Formula; Space group; System; Method; Remark; Result
zirconium disilicide; Cmcm; solute V atoms, rich limits set by the pure elements or spontaneous vacancies, ignoring other compounds; RPBE on r2SCAN geometries; "the same calculation in r2SCAN missed its lab check; this route is in doubt"; "Zr-rich equilibrium activation enthalpy of diffusion via V_Zr, with its most stable site as the zero of energy 8.37 eV; Q (V_Zr mechanism, equilibrium, Si-rich, from the most stable site) 5.41 eV"
zirconium diboride; P6/mmm; solute Ag atoms, rich limits set by the pure elements or spontaneous vacancies, ignoring other compounds; RPBE on r2SCAN geometries; "the same calculation in r2SCAN missed its lab check; may not be converged with the cell's size; this route is in doubt"; "Zr-rich equilibrium activation enthalpy of diffusion via V_Zr, with its most stable site as the zero of energy 11.20 eV; Q (V_Zr mechanism, equilibrium, B-rich, from the most stable site) 6.54 eV"